When the aqueous cleavage of the Si-N bond of Si(NH2)3-NHSi(CH3)3 (a cluster model of SiCN) by water (helped by H3PO4) (3 further explicit waters, etchant at 1 mol/L, associative path) is calculated with r2SCAN-D4/SMD//B3LYP-D4 (remark: this method missed its lab check; the vibrations don't confirm a saddle; probably overstates the barrier, as another protonated group would leave first; ωB97M-V's Si-N barriers are far below those from measured etch rates), the maximum Gibbs energy rise from the reactants or any on- or off-path minimum to a later transition state at 25 °C is 85.8 kJ/mol and the log₁₀(k_TST/s⁻¹) per bond (25 °C, [etchant] = 1 M) is -2.2.
When the aqueous cleavage of the Al-N bond of [Al(OH)3-NH2]⁻ (a cluster model of AlN in an alkali) by F⁻ (microsolvated by 3 extra waters, 1 mol/L etchant, metal binds the entering ligand first) is calculated with r2SCAN-D4/SMD//B3LYP-D4 (remark: this method missed its lab check; continuum solvation is poor at so high a charge; the metal has fewer neighbors than in many solids, so may react far more easily than its film; the metal may hold too few waters; ωB97M-V's barriers on metals are below measured ones), the Gibbs energy of activation at 25 °C taken as the largest increase from the reactants or any preceding minimum is 39.4 kJ/mol and the log₁₀(k_TST/s⁻¹) per bond (25 °C, [etchant] = 1 M) is 5.9.